At the r2SCAN ΔSCF on r2SCAN+rVV10 geometries level, a surface Ti atom (bonded to 5 O, and to N of the adsorbate; 0.9 Å below the adsorbate-free surface's top heavy atom) beside reacted Hf(NMe2)4 (split into C6H18HfN3 (on O and Ti) and C2H6N (on Ti)) on clean (110) face of TiO2 in the rutile structure (0.87 nm⁻² coverage) (remark: its lab check passed, but had no case like this; its calibration, in a metal, may not carry over; other products may be lower; less sure, as electrons probably drifted into a level that the hole pulls down; less sure for a transition metal in a compound) shows a Ti 2p3/2 core-level binding energy (CLBE, from the surface's pre-adsorption vacuum level, aligned to one measured peak) of 463.37 eV.